| compound | system | functional | remark | result |
|---|---|---|---|---|
| 180° domain wall on the (010) plane of Pca2_1 HfO2 | tetragonal mode keeps its sign, polar-layer registry maintained, lattice strain of 0% in a and +3% in b, normal to the polar direction | DFT (r2SCAN) | not checked against measurements; the functionals may have ended in unlike forms of the wall | domain wall formation energy (DWE) 274.5 mJ/m² |
| 90° ferroelectric domain wall lying in the (011) plane of Pca2_1 Hf0.5Zr0.5O2 in the head-to-tail configuration | a twin that exchanges b and c, by the operation (a,c,-b), cations ordered in planes that alternate along a | r²SCAN+rVV10 | not checked against measurements | domain wall formation energy (DWE) 612.2 mJ/m²; coherent domain-wall motion barrier per step, with O kept in its cation tetrahedron 102.8 mJ/m²; threshold field E_th for barrierless rigid DW displacement at 0 K, O ions remaining in their cation tetrahedra 8.4 MV/cm; change in polarization across the wall, with oxygen staying in its cation tetrahedron 76.5 μC/cm2; excess thickness due to the domain wall 6 pm |
| 180° (11-20) domain wall in the R3c phase of LiNbO3 | Y-oriented 180° wall, strained biaxially by -2% normal to the polar axis | DFT (PBEsol) | not checked against measurements | domain wall formation energy (DWE) 156.7 mJ/m²; areal energy barrier for rigid domain-wall motion by one step 42.1 mJ/m²; ΔP across the domain wall 169.0 μC/cm2 |